r2SCAN gives ilmenite-type ZnTiO3 in R-3 a formation energy of -2.65 eV/atom. In the lab, ZnTiO3 (R-3) shows a formation enthalpy of -309.1 kcal/mol (298 K).